The (010) surface of ScTeSe (Cmcm) (7.2 Å film) was studied in DFT (PBEsol), where its work function equals 5.9 eV.
Within rev-vdW-DF2, SnZnGe2O6 (C2/c) (remark: doubtful: it includes the strain energy of another functional's geometry) is found to have an energy of formation of -1.6 eV/atom.
V_Pd⁰ (next to 12 Pd) in Pd7Cu (Fm-3m) (32-site supercell, μ_Pd at the Pd-rich limit) was studied in DFT (PBEsol), where its defect formation energy equals 1.4 eV.
Bi_Se (next to 2 Ti and 1 Zr) in ordered Zr0.5Ti0.5Se2 (P2/m) (6.25% Bi doping) was studied in DFT-LDA, where its density of states within about 0.4 eV of the Fermi level equals 0.420 states/eV per atom.
Within hybrid DFT (HSE06), a neutral Cr-on-Zn antisite (3-fold site) in CrZnSF5 (P1) (32-atom cell, from the pure elements) is found to have a defect formation energy of -0.9 eV.
Within r2SCAN+rVV10, KReBr6 (R-3) is found to have a density of states within about 0.4 eV of the Fermi level of 0.462 states/eV per atom, a spin polarisation near the Fermi level of 86.39 % and a largest spin moment on one atom of 1.793 μB.
Within MACE-MPA-0 (machine-learned potential), Pd_Rh in BaRh2In9 (P6/mmm) (1 out of 4) is found to have a substitution energy of 0.0 eV.
Hg substituting for Zn in SrZn2O3 (Immm) (1 in 18) was studied in DFT (r2SCAN), where its computed widest gap near the Fermi level equals 1.500 eV and its computed gap between filled and empty levels equals 1.500 eV.
Within hybrid DFT (HSE06), the (101) surface of Ruddlesden-Popper Sr3Fe2O6 (I4/mmm) (11.2 Å film) (remark: not the ground state) is found to have a largest spin moment on one atom of 4.006 μB.
the Zn3S2Te(11-20) surface (P3m1) (4.0 Å thick film) was studied in DFT (PBEsol), where its electron affinity equals 3.1 eV.
Within r2SCAN+SOC, V_Mg⁰ in MgAg2Cu (I-4m2) (36-atom supercell) is found to have a density of states within about 0.4 eV of the Fermi level of 0.288 states/eV per atom.
Fe_Hf in 1T-hafnium disulfide (1 out of 9) was studied in DFT (r2SCAN), where its net spin moment of the cell equals 4 μB and its largest spin moment on one atom equals 3.512 μB.
chalcopyrite MgSiP2 (I-42d) was studied in DFT (PBEsol), where its computed widest gap near the Fermi level equals 1.149 eV and its computed gap between filled and empty levels equals 1.149 eV. Measurements on it find a band gap of 2.03 eV (chalcopyrite, 298 K, pseudodirect, E perpendicular to c, photoconductivity).
Within DFT (PBEsol), I substituting for Te in a sheet of Ga2S2Te (1 in 12) is found to have a work function of 5.4 eV.
Ta5Mo3 (P4/mmm) was studied in r2SCAN+SOC (remark: doubtful: it includes the strain energy of another functional's geometry), where its energy of formation equals -0.2 eV/atom.
ordered Sn0.25Ge0.125Si0.625 (P3m1) was studied in DFT (r2SCAN), where its lattice constant a equals 4.051 Å and its lattice constant c equals 26.86 Å.
The (001) surface of Zr2AuC (Cmcm) (9.3 Å film) was studied in r2SCAN+SOC, where its density of states within about 0.2 eV of the Fermi level equals 0.705 states/eV per atom.
V_Ga⁰ in Ti2Ru3Ga (P4/mmm) (pure-element reservoirs, 24-atom supercell) was studied in MACE-MPA-0 (machine-learned potential), where its defect formation energy equals 2.8 eV.
Within N12, P_Ge in zirconium germanate (I4_1/a) (1 out of 10) is found to have a computed widest gap near the Fermi level of 3.245 eV and a computed gap between filled and empty levels of 0.020 eV.
Within DFT (r2SCAN), the Sc8Ta(001) surface (I4/mmm) (6.7 Å thick film) is found to have a surface energy of 1.3 J/m2.
Within DFT (r2SCAN), Bi_Te in palladium ditelluride (Pa-3) (1 out of 16) is found to have a lattice constant a of 6.665 Å, a mean distance from the doped site to its 4 nearest neighbours of 2.857 Å and a change in volume per atom of 0.538 %.
Within DFT (PBEsol), Cs3VO2S2 (Imm2) is found to have an energy of formation of -1.7 eV/atom.
Within r2SCAN+D3(BJ), the Sr2SnO2S2(010) surface (C2/m) (7.6 Å thick film) is found to have a surface energy of 0.9 J/m2.
The (100) surface of alpha-V2O5 (Pmmn) (7.1 Å film) was studied in SG4, where its electron affinity equals 5.5 eV. Experiment gives V2O5 (Pmmn) an electron affinity of 6.46 eV.